Benchmark for Pt3Ga7 (Im-3m)

Lattice constant a
- calculated, r²SCAN: 8.798 Å
- calculated, GGA-PBEsol: 8.765 Å
- calculated, LDA: 8.699 Å
- expt.: 8.799 Å (Ir3Sn7 type (D8f))